Computed values

triclinic NbRh4Pt2 [P1] was studied in r²SCAN, where its formation energy equals -0.33 eV/atom.
Within r2SCAN+U, Sr2MnGaO5 [Ima2] is found to have a formation energy of -2.65 eV/atom.
Within r²SCAN, tetragonal YTi2Si2 [I4/mmm] is found to have a formation energy of -0.77 eV/atom.
Within r2SCAN+U, triclinic Li3Fe2TiO6 [P-1] is found to have a formation energy of -2.28 eV/atom.
Within r²SCAN, tetragonal YHfRh2 [P4/mmm] is found to have a formation energy of -0.84 eV/atom.
tetragonal Mg4CuAg [I422] was studied in r²SCAN, where its formation energy equals -0.10 eV/atom.
Within r²SCAN, orthorhombic Ba2Pt3Zn5 [Ibam] is found to have a formation energy of -0.59 eV/atom.
Within r²SCAN, cubic ordered Sr0.875Ca0.125 [Fm-3m] is found to have a formation energy of 0.01 eV/atom.
trigonal K3RhV2O8 [P-3m1] was studied in r²SCAN, where its formation energy equals -2.21 eV/atom.
tetragonal MnAu7In2Sb2 [I4/mmm] was studied in r²SCAN, where its formation energy equals -0.11 eV/atom.
Within r2SCAN+U, triclinic InPuSn2Cl8 [P-1] is found to have a formation energy of -1.51 eV/atom.
Within r2SCAN+rVV10, Nb3I7Cl [P3m1] is found to have a formation energy of -0.76 eV/atom.
NiRhGe [Pnma] was studied in r²SCAN, where its formation energy equals -0.43 eV/atom.
monoclinic RbKNaBr3 [P21/m] was studied in r2SCAN+rVV10, where its formation energy equals -1.89 eV/atom.
Within r²SCAN, Ni5Ag3 [Cmmm] is found to have a formation energy of 0.32 eV/atom.
NaPdUS3 [Cmcm] was studied in r²SCAN, where its formation energy equals -1.36 eV/atom.
orthorhombic Ca3Cu4Ge4 [Immm] was studied in r²SCAN, where its formation energy equals -0.46 eV/atom.
Within r²SCAN, trigonal Ba3ScSn2O9 [P-3m1] is found to have a formation energy of -2.68 eV/atom.
tetragonal La2Cu4InGe3 [P-4m2] was studied in r²SCAN, where its formation energy equals -0.54 eV/atom.
MgAgZn2 [I-4m2] was studied in r²SCAN, where its formation energy equals -0.07 eV/atom.
Within r2SCAN+rVV10, AgGaP2Se6 [P-31c] is found to have a formation energy of -0.27 eV/atom.
Within r²SCAN, orthorhombic YbRhO3 [Cmcm] is found to have a formation energy of -2.20 eV/atom.
monoclinic Ti4Ni3Zn2 [C2/m] was studied in r²SCAN, where its formation energy equals -0.28 eV/atom.
orthorhombic ZrNb3C4 [Cmmm] was studied in r²SCAN, where its formation energy equals -0.74 eV/atom.